Computed values

According to PET-OMAD-S (machine-learned potential), rhombohedral Zn2SeTe (space group #166) has a formation energy of -0.28 eV/atom.
According to PBEsol, hexagonal TiMoCo6 (space group #187) has a volume of 11.0 Å³/atom.
At the PBE level, orthorhombic BaSrZr2O6 (space group #25) (remark: doubtful: it includes the strain energy of another functional's geometry) shows a formation energy of -3.26 eV/atom.
According to WC, Li4Co3OF8 (space group Cm) has a largest spin moment on one atom of 2.670 μB.